Within HSE06, Ba3 Ca1 O9 Pt2 (space group P-3m1) is found to have a largest absolute integrated magnetization in any Pt atomic sphere of 0.42 μ_B and a largest absolute integrated magnetization in any O atomic sphere of 0.16 μ_B.
Within HSE06, Ce3 Na5 Se8 (space group R-3m) is found to have a largest absolute integrated magnetization in any Ce atomic sphere of 1.00 μ_B.
Within HSE06, Mg1 Nb1 O6 Pt1 (space group P4<sub>2</sub>nm) is found to have a largest absolute integrated magnetization in any Pt atomic sphere of 0.36 μ_B and a largest absolute integrated magnetization in any O atomic sphere of 0.14 μ_B.
Within HSE06, RbTi2Cl8 (space group P-1) is found to have a largest absolute integrated magnetization in any Ti atomic sphere of 0.72 μ_B.
Within HSE06, F6 K2 Na1 Zn1 (space group Fm-3m) is found to have a largest absolute integrated magnetization in any F atomic sphere of 0.12 μ_B.
As1 Co1 O6 Pt1 (space group P-31c) was studied in HSE06, where its largest absolute integrated magnetization in any Co atomic sphere equals 3.20 μ_B and its largest absolute integrated magnetization in any O atomic sphere equals 0.12 μ_B.
Within HSE06, Ac3 Ga6 O14 (space group P321) is found to have a largest absolute integrated magnetization in any O atomic sphere of 0.20 μ_B.
Within HSE06, F8 Hg1 K1 Na2 (space group P2/m) is found to have a largest absolute integrated magnetization in any Hg atomic sphere of 0.60 μ_B and a largest absolute integrated magnetization in any F atomic sphere of 0.48 μ_B.
Rb3Na2InF9 (space group P-3m1) was studied in HSE06, where its largest absolute integrated magnetization in any F atomic sphere equals 0.34 μ_B.
Within HSE06, Rb2Cu3Br8 (space group P-1) is found to have a largest absolute integrated magnetization in any Cu atomic sphere of 0.58 μ_B and a largest absolute integrated magnetization in any Br atomic sphere of 0.15 μ_B.
Ca1 Mn1 O6 Sb1 (space group P-31c) was studied in HSE06, where its largest absolute integrated magnetization in any Mn atomic sphere equals 2.69 μ_B and its largest absolute integrated magnetization in any O atomic sphere equals 0.54 μ_B.
Within HSE06, Na2 Rb3 S6 U1 (space group C2/m) is found to have a largest absolute integrated magnetization in any U atomic sphere of 0.26 μ_B and a largest absolute integrated magnetization in any S atomic sphere of 0.25 μ_B.
Ag2CuBr6 (space group P21/c) was studied in HSE06, where its largest absolute integrated magnetization in any Cu atomic sphere equals 0.56 μ_B.
Li4MgMnO6 (space group C2) was studied in HSE06, where its largest absolute integrated magnetization in any Mn atomic sphere equals 2.71 μ_B and its largest absolute integrated magnetization in any O atomic sphere equals 0.54 μ_B.
Within HSE06, K3Cu2CoF9 (space group P4/mmm) is found to have a largest absolute integrated magnetization in any Co atomic sphere of 2.64 μ_B and a largest absolute integrated magnetization in any Cu atomic sphere of 0.86 μ_B.
Within HSE06, Au1 Br4 Mn1 (space group P-1) is found to have a largest absolute integrated magnetization in any Mn atomic sphere of 4.43 μ_B, a largest absolute integrated magnetization in any Au atomic sphere of 0.34 μ_B and a largest absolute integrated magnetization in any Br atomic sphere of 0.12 μ_B.
Ag1 Cs2 F6 (space group I4/mmm) was studied in HSE06, where its largest absolute integrated magnetization in any Ag atomic sphere equals 0.37 μ_B and its largest absolute integrated magnetization in any F atomic sphere equals 0.24 μ_B.
Li6AgBr8 (space group Fm-3m) was studied in HSE06, where its largest absolute integrated magnetization in any Ag atomic sphere equals 0.29 μ_B and its largest absolute integrated magnetization in any Br atomic sphere equals 0.11 μ_B.
Within HSE06, Cu1 O5 Os1 Sr1 (space group C2/c) is found to have a largest absolute integrated magnetization in any Os atomic sphere of 0.84 μ_B, a largest absolute integrated magnetization in any Cu atomic sphere of 0.67 μ_B and a largest absolute integrated magnetization in any O atomic sphere of 0.11 μ_B.
Ag1 Br6 Rb1 Sc1 (space group P312) was studied in HSE06, where its largest absolute integrated magnetization in any Ag atomic sphere equals 0.30 μ_B and its largest absolute integrated magnetization in any Br atomic sphere equals 0.17 μ_B.
Within HSE06, Cl9 Cs3 Na1 V2 (space group C2/m) is found to have a largest absolute integrated magnetization in any V atomic sphere of 2.37 μ_B.
Rh2SbO6 (space group P42/mnm) was studied in HSE06, where its largest absolute integrated magnetization in any Rh atomic sphere equals 0.50 μ_B.
RbMgFe2Cl8 (space group C2/m) was studied in HSE06, where its largest absolute integrated magnetization in any Fe atomic sphere equals 4.07 μ_B and its largest absolute integrated magnetization in any Cl atomic sphere equals 0.20 μ_B.
Within HSE06, Ba2FeRhO6 (space group Fm-3m) is found to have a largest absolute integrated magnetization in any Fe atomic sphere of 4.11 μ_B, a largest absolute integrated magnetization in any Rh atomic sphere of 1.15 μ_B and a largest absolute integrated magnetization in any O atomic sphere of 0.24 μ_B.
Within HSE06, Ag1 Cr3 O9 (space group C222<sub>1</sub>) is found to have a largest absolute integrated magnetization in any Cr atomic sphere of 0.80 μ_B.
Within HSE06, Cu1 Fe3 Li3 O8 (space group R-3m) is found to have a largest absolute integrated magnetization in any Fe atomic sphere of 4.16 μ_B, a largest absolute integrated magnetization in any Cu atomic sphere of 0.47 μ_B and a largest absolute integrated magnetization in any O atomic sphere of 0.37 μ_B.
Within HSE06, Ce1 Cl6 In1 Mn1 (space group P-31c) is found to have a largest absolute integrated magnetization in any Mn atomic sphere of 4.51 μ_B and a largest absolute integrated magnetization in any Ce atomic sphere of 0.98 μ_B.
Ba2 Cr7 O14 (space group R-3m) was studied in HSE06, where its largest absolute integrated magnetization in any Cr atomic sphere equals 2.64 μ_B.
Within HSE06, Ag1 Ba3 O6 Pd1 (space group R-3c) is found to have a largest absolute integrated magnetization in any Ag atomic sphere of 0.33 μ_B and a largest absolute integrated magnetization in any O atomic sphere of 0.23 μ_B.
Ag3 O12 Rh4 Sr1 (space group Im-3) was studied in HSE06, where its largest absolute integrated magnetization in any Rh atomic sphere equals 0.50 μ_B.
Within HSE06, F6 Fe1 K1 O1 Pb1 (space group P2<sub>1</sub>/m) is found to have a largest absolute integrated magnetization in any Fe atomic sphere of 4.07 μ_B, a largest absolute integrated magnetization in any O atomic sphere of 0.56 μ_B and a largest absolute integrated magnetization in any F atomic sphere of 0.12 μ_B.
Within HSE06, NaTeCl6 (space group C2/m) is found to have a largest absolute integrated magnetization in any Cl atomic sphere of 0.12 μ_B and a largest absolute integrated magnetization in any Te atomic sphere of 0.12 μ_B.